r2SCAN meta-GGA predicts that monoclinic AlInSi₂O₆ (P2₁, monoclinic) has a net magnetization of 0.00 μB/atom.
DFT-LDA gives tetragonal Zn₂Ni₂Y (I4/mmm, tetragonal) a net magnetization of 0.00 μB/atom.
GGA-PBE predicts that inverse perovskite InPr₃N (remark: 4f moments left out) has a net magnetization of 0.00 μB/atom.
r2SCAN meta-GGA predicts that orthorhombic Cu₉Cs₁₀Br₆Cl₁₄ (Immm, orthorhombic) (remark: the magnetic order is undecided) has a net magnetization of 0.03 μB/atom.
r2SCAN+U gives tetragonal CrPdKF₆ (P4₂/mmc, tetragonal) a net magnetization of 0.56 μB/atom.
r2SCAN+U predicts that monoclinic V₄SrO₁₀ (C2/m, monoclinic) has a net magnetization of 0.00 μB/atom.
r2SCAN meta-GGA gives trigonal BeTiBN (P3̄m1, trigonal) a net magnetization of 0.00 μB/atom.
r2SCAN meta-GGA gives monoclinic Ni₂YB₂ (C2/c, monoclinic) a net magnetization of 0.00 μB/atom.